DFT results

Calculations on InPF6 in R-3m with r²SCAN yield a non-SOC r2SCAN band gap of 4.94 eV.
Calculations on BaWN3 in C2 with r²SCAN yield a non-SOC r2SCAN band gap of 1.08 eV.
Calculations on ZrH2I2Br2 in C2/m with r²SCAN yield a non-SOC r2SCAN band gap of 1.35 eV.
With r²SCAN, we obtain for KYTe2 in R-3m a non-SOC r2SCAN band gap of 1.63 eV.
Calculations on Na3CdIn3Cl8 in R-3m with r²SCAN yield a non-SOC r2SCAN band gap of 2.61 eV.
Calculations on ThTeO5 in C2/c with r²SCAN yield a non-SOC r2SCAN band gap of 2.76 eV.
Calculations on CaLa2Se4 in I-42d with r²SCAN yield a non-SOC r2SCAN band gap of 2.18 eV.
Calculations on K2NiP2 in Cmcm with r²SCAN yield a non-SOC r2SCAN band gap of 0.72 eV.
Calculations on Ac2(CN2)Se2 in C2/m with r²SCAN yield a non-SOC r2SCAN band gap of 3.17 eV.
Calculations on Ga2Te3 in I4_1md with r²SCAN yield a non-SOC r2SCAN band gap of 1.24 eV. In the lab, Ga2Te3 (sphalerite type, F-43m) shows a band gap of 1.1 eV.
With r²SCAN, we obtain for Ac2O(CN2)2 in C2/c a non-SOC r2SCAN band gap of 4.07 eV.
Calculations on NaPdIO6 in P312 with r²SCAN yield a non-SOC r2SCAN band gap of 2.05 eV.